Within DFT-HSE06, Er2Se2S (Immm) (remark: 4f levels left out) is found to have a calculated least direct gap of 2.23 eV.